First-principles data

Q: What does DFT-HSE06 give for SrMgZn2In2 (P-3m1)?
A: The theoretical E_gap is 0.0 eV.

Task: estimate the DFT-HSE06 result for tetragonal SrCu₂O₂ (I4₁/amd, tetragonal) (+2.25% uniaxial strain along [110]).
Answer: atomic volume 15 A^3/atom

Q: What does SOGGA give for tetragonal Cd₂TeSO₈ (P4̄m2, tetragonal) (at 1 GPa) (remark: doubtful: the cell may not be fully relaxed)?
A: The atomic volume is 27 A^3/atom.

Q: What does DFT-r2SCAN give for rhombohedral Ag₃SO₃F₃ (R3, rhombohedral)?
A: The hole effective mass (harmonic mean over directions) is 2.455 m0.

Task: estimate the rev-vdW-DF2 result for tetragonal YSbS (P4/nmm, tetragonal).
Answer: theoretical E_gap 0.0 eV

Q: What does HSE06+D3(BJ) give for trigonal TaWNb₂S₈ (P3m1, trigonal)?
A: The heat of formation is -1.2 eV atom⁻¹.

Q: What does BEEF-vdW give for tetragonal CaPt₂As (I4̄2d, tetragonal) (on the lattice of BaPt2As)?
A: The theoretical E_gap is 0.0 eV.

Task: estimate the DD-RSH-CAM result for tetragonal RbMgLiTe₂ (I4̄m2, tetragonal).
Answer: theoretical E_gap 3.6 eV

Task: estimate the DFT-r2SCAN result for Y2C3N6 (C2/m) (-1.2% biaxial strain in the (001) plane).
Answer: lattice constant a 14.12 Å, unit-cell parameter b 3.729 Å, cell length c 5.244 Å, theoretical density 3.599 g cm⁻³, average nearest-neighbour interatomic distance 1.425 Å and minimum distance from C to its nearest neighbors 1.209 Å

Task: estimate the rVV10 result for monoclinic SiSTe (P2/m, monoclinic).
Answer: lowest Γ-point phonon frequency excluding acoustic modes (imaginary reported as negative) 85.29 cm-1

Q: What does DFT-PBEsol give for cubic Cs₂KBiBr₆ (Fm3̄m, cubic) (remark: doubtful)?
A: The hole effective mass (harmonic mean over directions) is 1.645 m0.

Task: estimate the DFT (LDA) result for monoclinic Ca₃MgO₁₂ (C2, monoclinic).
Answer: hole effective mass (harmonic mean over directions) 2.272 m0